Simulation summary

According to DFT (PBEsol), orthorhombic perovskite strontium zirconium trioxide [Pnma] (ε_biax = +1.5% in the (001) plane) has a theoretical energy band gap of 3.64 eV.

At the DFT (PBE) level, AuGaAsCl [I212121] shows a crystallographic density D_x of 5.604 g cm⁻³, an average distance from each atom to its closest neighbor of 2.425 Å, a cell length a of 5.919 Å, a lattice constant b of 6.625 Å, a length of lattice vector c of 11.40 Å and an average Au-site bond length (4 nearest neighbors) of 2.946 Å.

According to rev-vdW-DF2, CuGaO2 [Cmc21] (+0.5% biaxial strain in the (001) plane) has a cell length a of 3.217 Å, a lattice constant b of 5.888 Å, a length of lattice vector c of 9.930 Å, a crystallographic density D_x of 5.836 g cm⁻³, an average distance from each atom to its closest neighbor of 1.890 Å and a distance from gallium to the closest atom in its first coordination shell of 1.839 Å. Experiment gives unstrained CuGaO2 (R-3m) a density of 6.034 g/cm³ (X-ray).

According to DFT (PBEsol), TaAg3 [Pm-3m] (on the lattice of TaRu3) has an average distance from each atom to its closest neighbor of 2.726 Å and an average Ag-site bond length (12 nearest neighbors) of 2.726 Å.

According to PET-OMat-S (machine-learned potential), SnCa₂PI₃ [P4/mmm] has a formation enthalpy of -1.06 eV per atom.

According to PET-OMat-S+D3(BJ) (machine-learned potential), ordered Al₀.₅In₀.₅N [P4̄m2] has a formation enthalpy of -0.73 eV per atom.

At the DFT (PBE) level, LuYOsZn [F-43m] (remark: without LO-TO splitting) shows a maximum zone-center phonon frequency (no LO-TO splitting) of 192 cm^-1.

According to DFT (PBEsol), antiperovskite La3InN [Pm-3m] has a formation enthalpy of -0.94 eV per atom.

According to DFT (PBE), HfTi₂SnO₆ [P4/mmm] (under 6 GPa) has a cell length a of 3.678 Å, a length of lattice vector c of 8.308 Å, a crystallographic density D_x of 7.225 g cm⁻³, an average distance from each atom to its closest neighbor of 2.071 Å and an average Ti-site bond length (6 nearest neighbors) of 1.980 Å.

According to DFT (PBEsol), ordered SrHf₀.₅Zr₀.₅O₃ [P4/mmm] has a CBM effective mass of 0.48 mₑ.

According to GFN1-xTB (tight binding), ordered Ga₀.₅Al₀.₅P [R3m] (uniaxial strain ε = -1.5% along [11̄00]) has a strain energy per atom of 1.579 meV/atom and a tension-positive uniaxial stress of -1.548 GPa.

At the MACE-MPA-0 (machine-learned potential) level, Ga3SbS4 [I4/mmm] (-4.5% biaxial strain in the (001) plane) shows a volume of 19.7 Å^3/atom.